Computed values

According to r2SCAN0, cubic KCa₂₆O₂₇ [No. 225] has a formation energy of -3.1 eV per atom.
At the r2SCAN meta-GGA level, monoclinic Rb₂AsS₃ [No. 12] shows a formation energy of -0.9 eV per atom.
At the HSE06 hybrid DFT level, tetragonal Cu₂InBSe₄ [No. 82] shows a formation energy of -0.4 eV per atom.
According to GGA-PBEsol, hexagonal V₆₄Si₃₁C₃₂Sb [No. 187] has a formation energy of -0.6 eV per atom.
According to r2SCAN+rVV10, tetragonal BaSiO₃ [No. 99] has a formation energy of -2.9 eV per atom. When BaSiO3 (P212121) is measured, the formation enthalpy is -1623.6 kJ/mol (298 K).
According to r2SCAN+rVV10, tetragonal Cu₄ZrTe₄ [No. 121] has a formation energy of -0.4 eV per atom.
At the r2SCAN meta-GGA level, triclinic Lu₄(Te₄O₁₀)(SO₄)₄ [No. 2] shows a formation energy of -2.1 eV per atom.
At the r2SCANh level, tetragonal Ga₂GeSe [No. 122] shows a formation energy of -0.4 eV per atom.